DFT results

compound; system; method; remark; quadrupole coupling C_Q of ¹⁷O [MHz]; field-gradient asymmetry η
low-density non-crystalline InGaZnO₄ (mass density 5.53 g/cm³); "O atom (bonded to 1 In and 3 Zn; 2.49 Å from the defect) at interstitial H (charge -1; as H on metal; nearest metals Zn at 1.6 Å, Zn at 1.7 Å, In at 2.3 Å, Ga at 3.3 Å and Zn at 3.5 Å)"; r²SCAN; "such values missed their lab check; a learned potential made the glass; usually not the lowest form at this charge"; -2.90; 0.36